Q: What does RPBE give for the (10-10) surface of FeNi5Ge3 [P63/mcm] (slab: large)?
A: The energy of hydrogen adsorption with the revised Perdew–Burke–Ernzerhof (RPBE) functional is -0.32 eV, the energy of sulfur adsorption with the revised Perdew–Burke–Ernzerhof (RPBE) functional is -0.95 eV and the difference in energy of adsorption (H minus S) at the GGA-RPBE level is 0.63 eV.

Task: estimate the RPBE result for a NbGa2(311) slab [Cmmm].
Answer: energy of hydrogen adsorption with the revised Perdew–Burke–Ernzerhof (RPBE) functional -0.29 eV

Q: What does RPBE give for a Ti4WSi5As5(001) slab [P4/n] (slab: large)?
A: The energy of hydrogen adsorption with the revised Perdew–Burke–Ernzerhof (RPBE) functional is -0.04 eV, the RPBE E_ad(OH) is 0.13 eV and the ΔE_H* − ΔE_OH* from RPBE is -0.17 eV.

Q: What does RPBE give for an YRh2B2(111) slab [Fddd] (slab: large)?
A: The energy of hydrogen adsorption with the revised Perdew–Burke–Ernzerhof (RPBE) functional is -0.52 eV, the energy of nitrogen adsorption with the revised Perdew–Burke–Ernzerhof (RPBE) functional is -1.48 eV and the difference in energy of adsorption (H minus N) at the GGA-RPBE level is 0.96 eV.